{"compound": "α-cristobalite SiO2(101) with 4.9 single silanols per nm²", "system": "reaction O-Zr(C5H5)(NMe2)2* + NH3 → O-Zr(C5H5)(NH2)(NMe2)* + HNMe2 (co-reactant's ligand exchange; following O-H* + ZrCp(NMe2)3 → O-Zr(C5H5)(NMe2)2* + HNMe2; the grafted Zr is bonded to one O of the surface), 1.63 nm² cell", "method": "ωB97M-V//r²SCAN+rVV10", "remark": "r2SCAN+rVV10 missed its lab check on barriers; a barrierless path may exist; a higher saddle may lie on the way; a lower path may exist; other bonds change too", "back-reaction barrier (largest minimum-to-saddle climb) [eV]": 0.41}
{"compound": "pristine AlN(101̄0) surface", "system": "etch step *AlCl2 + Cl2(g) → *AlCl2-Cl + Cl (on 1 Al and 1 N), where Cl is shared with Al (Cl2 splitting its Cl-Cl bond; once the site has reacted with 2 Cl2), 0.93 nm² cell", "method": "HSE06-D3(BJ)//r²SCAN+rVV10", "remark": "not checked against measurements; a barrierless path may exist; a higher saddle may lie on the way; a lower path may exist; other bonds change too; the product is barely a minimum; the product isn't quite the equation's; the saddle covers only a later part of the step; the saddle covers only part of the step", "reverse reaction barrier [eV]": 0.00}